Formula & Symmetry & Case & Functional & Remark & Substitution energy [eV] \\
\hline
LaYBiTe & R3m & Br substituting for Te, 1 in 7 & r2SCAN+D3(BJ) & - & 0.65 \\
Nb2C & Pnma & Pb_Nb (site 2 of 2), sublattice concentration 1/16 & MACE-MPA-0 (machine-learned potential) & - & 3.55 \\
orthorhombic LaGaO3 & - & Y_La, sublattice concentration 1/8 & PBEsol & - & 0.09 \\
Ta2Se & P4/nmm & Ca_Ta (13-fold site), sublattice concentration 1/16 & r2SCAN+D3(BJ) & - & -0.58 \\
InGaBAs3 & Imm2 & Cd substituting for In, 1 in 5 & MACE-MPA-0 (machine-learned potential) & - & -0.01 \\
AlB2-type ScB2 & P6/mmm & Pb_Sc, sublattice concentration 1/8 & HSE06 & - & 6.40 \\
ThFe2Ge2 & I4/mmm & In_Ge, sublattice concentration 1/10 & HSE06 & - & 2.15 \\
Rb2CdGe & Cmcm & Bi substituting for Ge, 1 in 8 & LDA & doubtful: it includes the strain energy of another functional's geometry & -0.66 \\
W5Mo7 & P2/m & Pb_Mo (site 4 of 4), sublattice concentration 1/14 & r2SCAN+rVV10 & - & 2.90 \\
CdHg3SeTe3 & R3m & Sb_Se, sublattice concentration 1/4 & r2SCAN & - & 1.20 \\
Ge2BiInTe5 & P3m1 & Zn_In, sublattice concentration 1/4 & MACE-MPA-0 (machine-learned potential) & doubtful: it includes the strain energy of another functional's geometry & 0.10 \\
Mg2Cd4Se3Te3 & Cm & In substituting for Mg (next to 3 Se and 1 Te), 1 in 6 & HSE06 & - & 2.23 \\
CaY2ZrP4 & P2/m & Nb_Zr, sublattice concentration 1/4 & r2SCAN & - & 1.87 \\
Hf3Te2 & I4/mmm & Pb substituting for Hf (13-fold site), 1 in 15 & HSE06+D3(BJ) & - & 2.15 \\
chalcopyrite CuInS2 & - & Ag_In, sublattice concentration 1/8 & LDA & doubtful: it includes the strain energy of another functional's geometry & 1.54 \\
Mg2La & P63/mmc & Cd_Mg (site 1 of 2), sublattice concentration 1/24 & r2SCAN-L & doubtful: it includes the strain energy of another functional's geometry & -0.37 \\
Ti3Sn & Pm-3m & Cd substituting for Sn, 1 in 8 & LDA & doubtful: it includes the strain energy of another functional's geometry & 0.93 \\
Ga4Al2PAs5 & R3 & Te substituting for As (site 2 of 3), 1 in 20 & SevenNet-l3i5 (machine-learned potential) & - & 0.06 \\
Sr2Ni2As2N & C2/m & Sn_As, sublattice concentration 1/8 & rev-vdW-DF2 & doubtful: it includes the strain energy of another functional's geometry & 0.85 \\
MgHf2Ni9 & C2/m & Fe_Ni (site 2 of 3), sublattice concentration 1/27 & r2SCAN & doubtful: it includes the strain energy of another functional's geometry & -0.08 \\
GaAl3B2P6 & C2 & As_P (next to 2 Al and 2 B), sublattice concentration 1/18 & LDA & doubtful: it includes the strain energy of another functional's geometry & 0.44 \\
AgAu2InSb2 & P-4m2 & Pb_Ag, sublattice concentration 1/4 & PET-OMAD-S (machine-learned potential) & - & 0.00 \\
SnO2 & - & Sb_Sn in a sheet, sublattice concentration 1/12 & LDA & doubtful: it includes the strain energy of another functional's geometry & 1.66 \\
AgIn3P2Te2 & P-4m2 & Ge substituting for P, 1 in 8 & LDA & doubtful: it includes the strain energy of another functional's geometry & 0.71 \\
GeSi3C3Sn & Amm2 & As_C (4-fold site), sublattice concentration 1/12 & PBEsol & - & 1.19 \\
Zn2WO4 & C2/c & P_O (3-fold site), sublattice concentration 1/16 & r2SCAN+D3(BJ) & - & 5.41 \\
RbK2BiI6 & R3 & Ba_K (site 1 of 2), sublattice concentration 1/8 & PBEsol & - & -0.40 \\
Pd2Sn4Sb & R-3m & Co substituting for Pd, 1 in 8 & HSE06 & doubtful & 1.86 \\
Mg2PN3 & Cmc21 & Nb substituting for Mg, 1 in 12 & SevenNet-0+D3(BJ) (machine-learned potential) & - & 3.72 \\
Ru4FeAl3 & P4/mmm & Co_Fe, sublattice concentration 1/4 & PBEsol & - & 0.59 \\
Rh2CuAl & P4/mmm & Hg substituting for Al, 1 in 8 & AM05 & doubtful: it includes the strain energy of another functional's geometry & 3.24 \\
KH2CoPO5 & Pmn21 & As_P, sublattice concentration 1/4 & r2SCAN & doubtful & 4.03 \\